First-principles data

The (11-20) surface of ZrPtGe [P63mc] (4.3 Å film) was studied in DFT (PBEsol), where its vacuum work function equals 4.5 eV.
Within DFT (r2SCAN), the (010) surface of Ca2RhGeSn [C2/m] (6.6 Å film) is found to have a vacuum work function of 3.6 eV.